Simulation summary

* fluorinated (-111) surface of monoclinic HfO$_2$ with 18.3 F atoms per nm², surface Hf atom (bonded to 4 F and 4 O; 2.2 Å below the adsorbate-free surface's top heavy atom) beside intact adsorbed EtSH, surface coverage 0.76 nm⁻²: HSE06 ΔSCF on r²SCAN+rVV10 geometries (remark: its lab check passed, but had no case like this; the surface is metastable, as it has a lower form; its calibration, in a metal, may not carry over; a bond of the surface opens; less sure for a transition metal in a compound) binding energy E$_b$ of the hafnium 4f7/2 level with respect to the vacuum level of the surface without adsorbates (calibrated to one measured line) 24.89 eV